## BaCaPd (#14)
r2SCAN, from the optical spectrum results
Drude plasma frequency: 2.04 eV

## Ba3Ga3Si (#44)
r²SCAN results
rms Fermi velocity: 2.56 10⁵ m/s
a-axis plasma frequency: 1.89 eV
plasma frequency along the b axis: 1.80 eV
intraband plasma frequency for c-axis polarisation: 0.91 eV